DFT results

According to r2SCAN meta-GGA, yttrium nickel germanide (Y2NiGe4) (Amm2, no. 38) (ISPIN = 1) has a density ρ of 6.49 g/cm^3, an atomisation energy per atom of 4.78 eV atom⁻¹ and an electronic DOS g(E_F) of 0.317 per eV per atom. At the r2SCAN meta-GGA level, praseodymium dysprosium indium oxide (Pr17Dy6InO36) (P1, no. 1) shows a density ρ of 6.68 g/cm^3 and an E_compound − E_competing phases of 17 meV/atom.